niobium nitride (space group P-6m2), one Cl atom captured by the Nb monovacancy by r2SCAN+rVV10 on rescaled r2SCAN geometries (remark: not checked against measurements; the small cell strains the interstitial, raising its energy) -> log10 of the vacancy concentration per host atom required to trap 50% of the Cl at 100 °C -69.3, log10 of the vacancy concentration per host atom required to trap 50% of the Cl at 400 °C -38.6, log10 of the vacancy concentration per host atom required to trap 50% of the Cl at 800 °C -24.4
vanadium aluminum carbide (space group P6$_{3}$/mmc), Cl at a vacancy trap on the V sublattice by RPBE on rescaled r2SCAN geometries (remark: not checked against measurements) -> log10 of the vacancy concentration per host atom required to trap 50% of the Cl at 100 °C -48.4, log10 of the vacancy concentration per host atom required to trap 50% of the Cl at 400 °C -27.4, log10 of the vacancy concentration per host atom required to trap 50% of the Cl at 800 °C -17.7